initially clean Al(110) surface with O at a coverage of 1.1 × 10¹⁴ cm⁻², recoil ejection of O from the surface, outermost surface O, 3-fold coordinated to Al, kicked straight out along the normal, lateral cell area 0.90 nm², 0 K by r²SCAN molecular dynamics (remark: this method missed its lab check on differences between elements' cohesive energies; from the kinematics of one elastic head-on hit from behind, so not a sputtering threshold) → He ion energy at which the maximum energy transfer equals the threshold recoil energy 13.8 eV, Ne ion energy at which the maximum energy transfer equals the threshold recoil energy 8.96 eV, Ar ion energy at which the maximum energy transfer equals the threshold recoil energy 10.8 eV, Kr ion energy at which the maximum energy transfer equals the threshold recoil energy 16.4 eV, Xe ion energy at which the maximum energy transfer equals the threshold recoil energy 22.8 eV, threshold electron energy for knock-on ejection 60.8 keV